Task: estimate the r²SCAN, for the best-conducting or the mean polarisation result for hexagonal As₂PtY₂ (P6₃mc, no. 186).
Answer: energy of the lowest plasmon for the best-conducting or the mean polarisation 16.39 eV

Q: What does PBEsol, for the best-conducting or the mean polarisation give for tetragonal Mg₅PtY (P4/mmm, no. 123) (wavelength: 633, thickness: 10)?
A: The energy of the lowest plasmon for the best-conducting or the mean polarisation is 11.57 eV.

Task: estimate the r²SCAN, for the best-conducting or the mean polarisation result for cubic CuGa₈Pt₃ (Pm3̄m, no. 221).
Answer: energy of the lowest plasmon for the best-conducting or the mean polarisation 15.01 eV

Q: What does r²SCAN, for the best-conducting or the mean polarisation give for Li2Ga2Al (R-3m)?
A: The energy of the lowest plasmon for the best-conducting or the mean polarisation is 13.49 eV.

Q: What does r²SCAN+rVV10, for the best-conducting or the mean polarisation give for monoclinic C₄I₂Lu₃ (C2/m, no. 12)?
A: The energy of the lowest plasmon for the best-conducting or the mean polarisation is 2.65 eV.

Task: estimate the r²SCAN, for the best-conducting or the mean polarisation result for monoclinic LiO₃Sc₂ (C2/m, no. 12).
Answer: energy of the lowest plasmon for the best-conducting or the mean polarisation 2.49 eV

Task: estimate the r²SCAN, for the best-conducting or the mean polarisation result for hexagonal PPt₂SiSr₂ (P6̄m2, no. 187) (wavelength: 633, thickness: 10).
Answer: energy of the lowest plasmon for the best-conducting or the mean polarisation 13.70 eV

Q: What does PBEsol, for the best-conducting or the mean polarisation give for trigonal Pb₃S₁₇Zn₁₇ (P3m1, no. 156) (wavelength: 555, thickness: 200) (remark: above a zero of ε1 at 0.80 eV that is too damped to count)?
A: The energy of the lowest plasmon for the best-conducting or the mean polarisation is 16.15 eV.

Q: What does r²SCAN+rVV10, for the best-conducting or the mean polarisation give for rhombohedral Nb₂PTe₂ (R3̄m, no. 166) (wavelength: 633, thickness: 10)?
A: The energy of the lowest plasmon for the best-conducting or the mean polarisation is 19.58 eV.

Task: estimate the r²SCAN, for the best-conducting or the mean polarisation result for orthorhombic NbNiP (Pnma, no. 62).
Answer: energy of the lowest plasmon for the best-conducting or the mean polarisation 22.70 eV

Q: What does r²SCAN+rVV10, for the best-conducting or the mean polarisation give for tetragonal Cl₂PbTe₂Tl (P4mm, no. 99)?
A: The energy of the lowest plasmon for the best-conducting or the mean polarisation is 2.43 eV.

Q: What does r²SCAN+rVV10, for the best-conducting or the mean polarisation give for rhombohedral C₃CaMgP (R3̄m, no. 166)?
A: The energy of the lowest plasmon for the best-conducting or the mean polarisation is 8.65 eV.

Task: estimate the r²SCAN+rVV10, for the best-conducting or the mean polarisation result for hexagonal Ca₂Pb (P6₃/mmc, no. 194) (remark: above a zero of ε1 at 0.35 eV that is too damped to count).
Answer: energy of the lowest plasmon for the best-conducting or the mean polarisation 11.61 eV

Task: estimate the r²SCAN, for the best-conducting or the mean polarisation result for orthorhombic O₆Pb₂PdY (Cmmm, no. 65).
Answer: energy of the lowest plasmon for the best-conducting or the mean polarisation 1.11 eV

Q: What does r²SCAN, for the best-conducting or the mean polarisation give for tetragonal Pd₈Ti (I4/mmm, no. 139)?
A: The energy of the lowest plasmon for the best-conducting or the mean polarisation is 8.43 eV.

Q: What does r²SCAN+rVV10, for the best-conducting or the mean polarisation give for tetragonal LuSb₂Te₂Th (P4mm, no. 99)?
A: The energy of the lowest plasmon for the best-conducting or the mean polarisation is 15.97 eV.

Task: estimate the r²SCAN, for the best-conducting or the mean polarisation result for Mg2NiZn3 (P63/mmc).
Answer: energy of the lowest plasmon for the best-conducting or the mean polarisation 12.94 eV

Task: estimate the r²SCAN+rVV10, for the best-conducting or the mean polarisation result for Li2Ca3Hf8N12 (R-3m).
Answer: energy of the lowest plasmon for the best-conducting or the mean polarisation 2.06 eV

Q: What does r²SCAN, for the best-conducting or the mean polarisation give for SrCa2In2Ge (Cmcm)?
A: The energy of the lowest plasmon for the best-conducting or the mean polarisation is 11.41 eV.

Task: estimate the r²SCAN, for the best-conducting or the mean polarisation result for tetragonal In₄Rb (I4/mmm, no. 139) (remark: above a zero of ε1 at 1.05 eV that is too damped to count).
Answer: energy of the lowest plasmon for the best-conducting or the mean polarisation 10.13 eV

Q: What does r²SCAN+rVV10, for the best-conducting or the mean polarisation give for tetragonal SiTaTe (P4/nmm, no. 129) (remark: above a zero of ε1 at 1.33 eV that is too damped to count)?
A: The energy of the lowest plasmon for the best-conducting or the mean polarisation is 19.21 eV.

Q: What does r²SCAN, for the best-conducting or the mean polarisation give for CaMg2Sn2 (I4/mmm)?
A: The energy of the lowest plasmon for the best-conducting or the mean polarisation is 12.52 eV.

Q: What does PBEsol, for the best-conducting or the mean polarisation give for tetragonal BaK₃MgSi (P4/nmm, no. 129) (wavelength: 633, thickness: 10)?
A: The energy of the lowest plasmon for the best-conducting or the mean polarisation is 6.38 eV.

Task: estimate the r²SCAN, for the best-conducting or the mean polarisation result for hexagonal Cu₃NiSi₄Y₄ (P6₃/mmc, no. 194) (remark: above a zero of ε1 at 0.51 eV that is too damped to count).
Answer: energy of the lowest plasmon for the best-conducting or the mean polarisation 15.12 eV